formula, symmetry, system, theory, remark, "equilibrium activation energy for diffusion by the Hf vacancy mechanism, relative to its most stable site (Hf-rich limit) [eV]", "Q (V_Hf mechanism, equilibrium, C-rich, from the most stable site) [eV]"
HfC, Fm-3m, "Ni in solid solution, Δμ_i ≤ 0 and vacancy E_f ≥ 0 as the only bounds on the rich limits, no limits from other compounds", RPBE on r2SCAN geometries, the same calculation in r2SCAN missed its lab check; this route is in doubt, 12.33, 8.97